r2SCAN with a full core hole gives an O atom (neighbours Zn at 1.84 Å (which has 4 O), Zn at 1.90 Å (4 O), In at 2.09 Å (5 O)) in amorphous In-Zn-O with In:Zn = 1:1 (quenched structure 5, no defects, broadening of 1 eV, energy axis shifted so the ZnO peak matches experiment) (remark: such values missed their lab check; a learned potential made the glass) an oxygen K-edge photoabsorption onset (defined by σ reaching 0.25 Mb) of 531.33 eV, an O K-edge absorption centroid position in the 528–548 eV window of 538.49 eV, an O K-edge XAS peak position (1st of 4 peaks) of 533.8 eV, an E_peak (O K-edge XAS, 2nd of 4 peaks) of 537.3 eV, an O K-edge XAS peak energy E_peak (3rd of 4) of 541.2 eV and a X-ray absorption peak energy Ep (O K edge, 4th of 4 peaks) of 546.3 eV.

LAK with a full core hole on r2SCAN geometries predicts that a random O atom in amorphous 4:1:1 indium-gallium-zinc oxide (defectless) (remark: such values missed their lab check; a learned potential made the glass) has a mean O K-edge absorption threshold energy over the 3 sites coordinated to 2 In and 2 Zn (defined at 0.25 Mb, 1 eV broadening, energy axis calibrated on the measured ZnO peak) of 532.02 eV, a 6-site average of the K-shell photoabsorption threshold Eth of O in 3-fold In coordination (0.25 Mb crossing, 1 eV smearing, calibrated to the experimental ZnO peak position) of 531.16 eV, a mean O K-edge absorption threshold energy over the 4 sites coordinated to 3 In and 1 Ga (defined at 0.25 Mb, 1 eV broadening, energy axis calibrated on the measured ZnO peak) of 532.02 eV, a mean O K-edge absorption threshold energy over the 12 sites coordinated to 3 In and 1 Zn (defined at 0.25 Mb, 1 eV broadening, energy axis calibrated on the measured ZnO peak) of 531.65 eV, a 8-site average of the K-shell photoabsorption threshold Eth of O in 4-fold In coordination (0.25 Mb crossing, 1 eV smearing, calibrated to the experimental ZnO peak position) of 531.45 eV and a ⟨E_onset⟩ of the O K edge (mean of 3 sites coordinated to 1 In + 1 Ga + 1 Zn, σ_abs = 0.25 Mb, broadening 1 eV, aligned to exp. ZnO peak) of 532.19 eV.

LAK with a full core hole on r2SCAN geometries predicts that an O atom (neighbours Ga at 1.82 Å (which has 4 O), Ga at 1.86 Å (4 O), Zn at 1.91 Å (3 O); 3.62 Å from the defect) at an O vacancy (charge 0; the missing O was bonded to 2 Ga and 1 Zn; nearest metals Ga at 0.9 Å, Ga at 2.0 Å, Zn at 2.2 Å, Zn at 2.9 Å and Ga at 3.2 Å) in amorphous In-Ga-Zn oxide (In:Ga:Zn = 2:3:1) (1 eV broadening, energy scale calibrated to ZnO's measured peak) (remark: such values missed their lab check; a learned potential made the glass; includes a lasting rearrangement of the glass) has an oxygen K-edge photoabsorption onset (defined by σ reaching 0.25 Mb) of 532.95 eV, an O K-edge absorption centroid position in the 528–548 eV window of 538.64 eV, an O K-edge XAS peak position (1st of 2 peaks) of 535.7 eV and an E_peak (O K-edge XAS, 2nd of 2 peaks) of 542.6 eV.

r2SCAN with half a core hole gives an O atom (neighbours Ga at 1.83 Å (which has 4 O), Ga at 1.89 Å (4 O), In at 2.20 Å (5 O)) in amorphous In-Ga-Zn oxide (In:Ga:Zn = 1:4:1) (defect-free, quenched sample 3, 1 eV broadening, energy scale calibrated to ZnO's measured peak) (remark: such values missed their lab check; a learned potential made the glass) an oxygen K-edge photoabsorption onset (defined by σ reaching 0.25 Mb) of 532.63 eV, an O K-edge absorption centroid position in the 528–548 eV window of 538.85 eV, an O K-edge XAS peak position (1st of 5 peaks) of 534.3 eV, an E_peak (O K-edge XAS, 2nd of 5 peaks) of 536.5 eV, an O K-edge XAS peak energy E_peak (3rd of 5) of 539.6 eV and a X-ray absorption peak energy Ep (O K edge, 4th of 5 peaks) of 542.6 eV.

r2SCAN with a full core hole predicts that an O atom (neighbours Ga at 1.90 Å (which has 4 O), Ga at 1.97 Å (5 O), Zn at 2.01 Å (4 O), Zn at 2.12 Å (5 O)) in amorphous Ga-Zn-O with Ga:Zn = 1:1 (no defects, quench no. 2, restructured to lower energy, spectral broadening 1 eV, energy calibration based on the experimental peak position of ZnO) (remark: such values missed their lab check; a learned potential made the glass) has an oxygen K-edge photoabsorption onset (defined by σ reaching 0.25 Mb) of 532.87 eV, an O K-edge absorption centroid position in the 528–548 eV window of 538.63 eV, an O K-edge XAS peak position (1st of 3 peaks) of 535.0 eV, an E_peak (O K-edge XAS, 2nd of 3 peaks) of 537.6 eV and an O K-edge XAS peak energy E_peak (3rd of 3) of 544.6 eV.

r2SCAN with half a core hole gives an O atom (neighbours Ga at 1.89 Å (which has 4 O), In at 2.06 Å (5 O), In at 2.16 Å (6 O)) in amorphous 3:2:1 indium-gallium-zinc oxide (quenched structure 8, no defects, broadening of 1 eV, energy axis shifted so the ZnO peak matches experiment) (remark: such values missed their lab check; a learned potential made the glass) an oxygen K-edge photoabsorption onset (defined by σ reaching 0.25 Mb) of 531.68 eV, an O K-edge absorption centroid position in the 528–548 eV window of 538.51 eV, an O K-edge XAS peak position (1st of 2 peaks) of 534.2 eV and an E_peak (O K-edge XAS, 2nd of 2 peaks) of 538.2 eV.

r2SCAN with half a core hole gives the mean spectrum of 56 random O atoms in amorphous 3:1:2 indium-gallium-zinc oxide (defect-free, 1 eV broadening, energy axis calibrated against the measured ZnO peak) (remark: such values missed their lab check; a learned potential made the glass) an oxygen K-edge photoabsorption onset (defined by σ reaching 0.25 Mb) of 531.56 eV, an O K-edge absorption centroid position in the 528–548 eV window of 538.66 eV, an O K-edge XAS peak position (1st of 2 peaks) of 534.6 eV and an E_peak (O K-edge XAS, 2nd of 2 peaks) of 537.4 eV.

r2SCAN with half a core hole gives an O atom (neighbours Ga at 1.87 Å (which has 5 O), In at 1.99 Å (5 O), In at 2.17 Å (6 O); 2.56 Å from the defect) at an O vacancy (charge +2; the missing O was bonded to 2 In and 2 Ga; nearest metals In at 2.2 Å, Ga at 2.3 Å, Ga at 2.4 Å, In at 2.7 Å and Ga at 3.3 Å) in InGaZnO4 in the amorphous state (convolved with a 1 eV broadening function, energies calibrated on the observed peak of ZnO) (remark: such values missed their lab check; a learned potential made the glass) an oxygen K-edge photoabsorption onset (defined by σ reaching 0.25 Mb) of 530.96 eV, an O K-edge absorption centroid position in the 528–548 eV window of 538.83 eV, an O K-edge XAS peak position (1st of 4 peaks) of 532.7 eV, an E_peak (O K-edge XAS, 2nd of 4 peaks) of 534.3 eV, an O K-edge XAS peak energy E_peak (3rd of 4) of 538.2 eV and a X-ray absorption peak energy Ep (O K edge, 4th of 4 peaks) of 540.1 eV.